DFT results

* tetragonal BaTiO3, titanium-site phosphorus (P(Ti)): DD-RSH-CAM (remark: the perfect host is probably unstable at 0 K; this method missed its lab check) (+1/0) charge transition level above the VBM 3.92 eV, (+1/0) charge transition level below the CBM 0.44 eV
* Mo_S in freestanding 1L MoS2 (2H phase, biaxial strain ε = +4%): hybrid DFT (HSE06) (remark: such values missed their lab check) (+1/0) charge transition level above the VBM -0.03 eV, (+1/0) charge transition level below the CBM 1.32 eV, vacuum-referenced (+1/0) charge transition level -6.19 eV, (0/−1) charge transition level above the VBM 1.10 eV, (0/−1) charge transition level below the CBM 0.19 eV, vacuum-referenced (0/-1) charge transition level -5.06 eV